Calculated properties

Si diffusion along the coincidence interface between Rh (111) and the Ta-terminated (0001) face of WC-type TaN (periodic interface cell with 16:13 surface cells, 13.9° between the lattices, TaN strain 1.5% × 1.5%) was studied in RPBE (remark: the same calculation in r2SCAN missed its lab check; an idealized interface), where its substitutional silicon energy relative to the most stable silicon state there equals 0.00 eV.